[DFT (r2SCAN)] Sr2TeF2 in I4/mmm: bulk over shear modulus = 1.90, longitudinal sound speed = 4.17 km/s, transverse sound speed = 2.32 km/s, mean sound speed = 2.58 km/s, Debye temperature = 271 K, minimum lattice thermal conductivity = 0.61 W/(m K)
[r²SCAN+rVV10] WAg2Se4 in I-42m: bulk over shear modulus = 1.71, longitudinal sound speed = 2.61 km/s, transverse sound speed = 1.49 km/s, mean sound speed = 1.66 km/s, Debye temperature = 166 K, minimum lattice thermal conductivity = 0.35 W/(m K)
[r²SCAN+rVV10] Bi2TeS2 in R3m: bulk over shear modulus = 1.67, longitudinal sound speed = 2.97 km/s, transverse sound speed = 1.71 km/s, mean sound speed = 1.90 km/s, Debye temperature = 185 K, minimum lattice thermal conductivity = 0.38 W/(m K)
[DFT (r2SCAN)] stannite-type SnFeAg2S4: bulk over shear modulus = 3.55, longitudinal sound speed = 4.23 km/s, transverse sound speed = 1.91 km/s, mean sound speed = 2.16 km/s, Debye temperature = 226 K, minimum lattice thermal conductivity = 0.56 W/(m K)
[DFT (r2SCAN)] GaCu4Y5 in P4/mmm (remark: metallic, and in good metals electrons carry most of the heat): bulk over shear modulus = 2.01, longitudinal sound speed = 4.51 km/s, transverse sound speed = 2.47 km/s, mean sound speed = 2.75 km/s, Debye temperature = 296 K, minimum lattice thermal conductivity = 0.69 W/(m K)
[DFT (r2SCAN)] Os2Tb in P63/mmc (remark: metallic, and in good metals electrons carry most of the heat): bulk over shear modulus = 4.70, longitudinal sound speed = 4.17 km/s, transverse sound speed = 1.70 km/s, mean sound speed = 1.92 km/s, Debye temperature = 219 K, minimum lattice thermal conductivity = 0.61 W/(m K)
[DFT (r2SCAN)] TlNaS2 in R-3m: bulk over shear modulus = 2.26, longitudinal sound speed = 3.66 km/s, transverse sound speed = 1.93 km/s, mean sound speed = 2.16 km/s, Debye temperature = 229 K, minimum lattice thermal conductivity = 0.53 W/(m K)
[r²SCAN+rVV10] CrAuSrTe3 in P21/m: bulk over shear modulus = 2.21, longitudinal sound speed = 3.07 km/s, transverse sound speed = 1.63 km/s, mean sound speed = 1.82 km/s, Debye temperature = 181 K, minimum lattice thermal conductivity = 0.39 W/(m K)
[DFT (r2SCAN)] LiNb3O8 in P21/c: bulk over shear modulus = 1.74, longitudinal sound speed = 6.14 km/s, transverse sound speed = 3.51 km/s, mean sound speed = 3.90 km/s, Debye temperature = 514 K, minimum lattice thermal conductivity = 1.4 W/(m K)
[DFT (r2SCAN)] Pt2RuHf in P4/mmm (remark: metallic, and in good metals electrons carry most of the heat): bulk over shear modulus = 1.80, longitudinal sound speed = 5.01 km/s, transverse sound speed = 2.83 km/s, mean sound speed = 3.15 km/s, Debye temperature = 375 K, minimum lattice thermal conductivity = 0.95 W/(m K)
[DFT (r2SCAN)] NiAs-type ZrTe in P63/mmc (remark: metallic, and in good metals electrons carry most of the heat): bulk over shear modulus = 1.75, longitudinal sound speed = 4.82 km/s, transverse sound speed = 2.75 km/s, mean sound speed = 3.05 km/s, Debye temperature = 314 K, minimum lattice thermal conductivity = 0.69 W/(m K)
[DFT (r2SCAN)] PtCu2Er2Ba3O10 in C2/m: bulk over shear modulus = 2.09, longitudinal sound speed = 4.97 km/s, transverse sound speed = 2.68 km/s, mean sound speed = 3.00 km/s, Debye temperature = 369 K, minimum lattice thermal conductivity = 0.98 W/(m K)